Computed values

HSE06 hybrid DFT predicts that interstitial Co diffusion in tetragonal germanium oxide (GeO$_{2}$) (No. 136) (rutile, q=+2, unpaired electrons: 1) (remark: By the program's test, r2SCAN's top is a crossing of two electronic states, and not a smooth saddle; If the spin changes on the way, to 3 unpaired electrons, the barrier in r2SCAN could be as low as 0.66 eV; If the spin changes on the way, to 3 unpaired electrons, the barrier in HSE06 could be as low as 0.41 eV) has a migration barrier (along [0 0 1]) of 1.29 eV.